{"formula": "(NO)(B2F7)", "sg": "P21", "xc": "DFT-HSE06", "calculated band gap [eV]": 5.08}
{"formula": "YTa₃O₆", "sg": "P-62m", "xc": "DFT-r2SCAN", "calculated band gap [eV]": 1.55}
{"formula": "Ba₂AgBiTi₄O₁₂", "sg": "Amm2", "xc": "r²SCANh", "calculated band gap [eV]": 3.47}
{"formula": "BeAl₂O₄", "sg": "Fd-3m", "xc": "DD-r²SCANH", "calculated band gap [eV]": 10.77, "lab value": "BeAl2O4 (Pnma): band gap 9.0 eV (approximate value)"}
{"formula": "AlNOF₄", "sg": "Pc", "xc": "DFT-HSE06", "calculated band gap [eV]": 4.49}
{"formula": "Sr₃CaHf₄O₁₂", "sg": "Pm", "xc": "DFT-HSE06", "calculated band gap [eV]": 5.91}
{"formula": "AgCd₂AsI₂", "sg": "I-4m2", "xc": "DFT-HSE06", "calculated band gap [eV]": 1.59}
{"formula": "Ba₈Bi₃C₆H₆Te₃I₄F₁₅", "sg": "P3", "xc": "DFT-HSE06", "remark": "without spin-orbit coupling", "calculated band gap [eV]": 0.21}
{"formula": "SnGeS2", "sg": "R3m", "xc": "DFT-HSE06", "calculated band gap [eV]": 1.24}
{"formula": "MgFe₂PdO₆", "sg": "Pna2₁", "xc": "r²SCAN+U", "calculated band gap [eV]": 1.54}
{"formula": "RhIrSe₃", "sg": "Pca2₁", "xc": "DFT-HSE06", "calculated band gap [eV]": 0.40}
{"formula": "Rh₂Ir", "sg": "Pnma", "xc": "DFT-HSE06", "calculated band gap [eV]": 0.00}